Within RPBE ΔSCF on r2SCAN+rVV10 geometries, an N atom (bonded to 3 Mo of the surface) of adsorbed atomic N on bare Mo(110) slab (θ = 0.89 nm⁻²) is found to have a N 1s BE (vs. E_F, one-point calibration to experiment) of 396.45 eV.
the aqueous [Cr(C6H4O2)(H2O)4]⁺ ion (octahedral, quartet, ligand bound by 2 phenolic O; ligand, in any protonation state: catecholate) was studied in ωB97M-V/SMD//B3LYP-D4 with no outer waters, where its intrinsic atomic orbital partial charge on chromium equals 1.53 e, its intrinsic atomic orbital charge on the catecholate ligand equals -1.22 e, its average net charge per water ligand from IAO population analysis equals 0.17 e, its intrinsic atomic orbital (IAO) charge of the most positive hydrogen equals 0.445 e and its atomic spin population of chromium equals 2.90.
Within transition-state theory on r2SCAN+rVV10, the reaction Hf(OtBu)4 → C16H35HfO4* + H* (by C-H scission; Hf(OtBu)4 = tetrakis(tert-butoxo)hafnium) at a full inhibitor layer of 3-hexyne (bound by hexyne → C6H9* + ½ H2; 3.2 per nm²) on Ru(0001) (clean surface) (in-plane cell area 1.57 nm², pressure of the gas 10 Pa) (remark: not checked against measurements; an unconfirmed saddle; assumes that the H is carried off; the inhibitors move aside, over an unknown barrier; with estimated vibrations) is found to have a log10 of net reaction events per site per second at 150 °C, disregarding competing reactions of -20.3, a log10 of net reaction events per site per second at 250 °C, disregarding competing reactions of -17.5 and a log10 of net reaction events per site per second at 350 °C, disregarding competing reactions of -15.6.
an isolated pair of neutral P and Ti atoms (lowest electronic state found, head-on collision, by centre-of-mass energy) was studied in scalar-relativistic CCSD(T) (remark: not checked against measurements; less sure, as one determinant describes the pair poorly), where its distance of closest approach at 1 eV equals 1.663 Å and its distance of closest approach at 3 eV equals 1.583 Å.
Within PBEsol ΔSCF on r2SCAN+rVV10 geometries, an N atom (bonded to N and 2 Ti of the surface) of reacted NF3 (split into N (on N and Ti) and 3 × F (on Ti)) on clean TiN(100) slab (θ = 0.86 nm⁻²) (remark: its lab check passed, but had no case like this; other products may be lower) is found to have a N 1s BE (vs. E_F, one-point calibration to experiment) of 397.19 eV and a N 1s relative binding energy (substrate line set to zero) of -0.24 eV.
The 12 O atoms (those within 4 Å of the defect) at interstitial H (charge -1; as H on metal; nearest metals In at 1.8 Å, In at 2.3 Å, In at 2.4 Å, Zn at 2.7 Å and In at 3.4 Å) in amorphous oxide with a metal composition of In:Ga:Zn = 5:1:3 was studied in r²SCAN (remark: not checked against measurements; a learned potential made the glass; usually not the lowest form at this charge; includes a lasting rearrangement of the glass; without the cell's charged background, about 0.2 eV higher per unit of positive charge), where its average defect-induced change in the initial-state O 1s binding energy of the same atoms equals -0.10 eV.
Within ωB97X-D3(BJ), gaseous AlMe2(OH2) (name: aquadimethylaluminium) is found to have a zero-point vibrational energy of 2.603 eV.
the gas-phase dissociative ionization e⁻ + As(OEt)3 → As(OEt)2 + OEt⁺ (rearranged) + 2 e⁻ was studied in ωB97M-V//ωB97X-D3(BJ) (remark: not checked against measurements), where its thermodynamic threshold (T = 0 K) equals 9.53 eV.
The reaction SiH3(g) + H* → SiH4(g) (abstraction by a radical) at a surface Si atom on hydrogen-terminated Si(110) surface (1.25 nm² surface cell) was studied in r2SCAN+rVV10 (remark: not checked against measurements; the surface has already gained unpaired spins), where its E_ads of the unreacted molecule (negative = bound) equals -0.28 eV.
The reaction [C4H9S]* + Hf(NEtMe)4 → NEtMe* + [C4H9S]Hf(NEtMe)3 (Hf(NEtMe)4 = tetrakis(ethylmethylamido)hafnium) at a full inhibitor layer of butanethiol (bound by BuSH + OH* → C4H9S* + H2O; 3.3 per nm²) on amorphous HfO2 surface with an OH density of 6.7 nm⁻² (1.19 nm² supercell) was studied in r2SCAN+rVV10 (remark: not checked against measurements; from a constrained structure, not a true saddle; one patch of a glass that a learned potential made), where its ΔE‡ relative to the separated reactants equals 0.18 eV and its barrier height measured from the adsorbed state equals 1.03 eV.
Within HISS, an interstitial O2 in amorphous InGaZnO_x (In:Ga:Zn = 2:3:1) (void-adjacent site, q = 0 geometry: triplet O2, d(O–In) = 2.53 Å, no metal bond on the second O, E_F = E_CBM, referenced to gas-phase O2) (remark: a learned potential made the glass; not checked against measurements, and a related check on crystals missed; without dispersion; one site in one model) is found to have a defect formation energy E^f[X^q] for q = 0 of 0.91 eV, a defect formation energy E^f[X^q] for q = -1 of -0.54 eV and a defect formation energy E^f[X^q] for q = -2 of -1.43 eV.
Si2Cl6 adsorbed on the CH3O-precovered Si-terminated NbSi2(10-12) surface (3.9 CH3O/nm²) (surface cell area 1.53 nm²) was studied in RPBE//rev-vdW-DF2 (remark: the same calculation in rev-vdW-DF2 missed its lab check on clean surfaces; the surface itself rearranges; the layer rearranges into a higher form than its reference, and a lower one may exist; an adsorbed state may be short-lived), where its adsorption energy E_ads (negative = bound) equals 0.89 eV.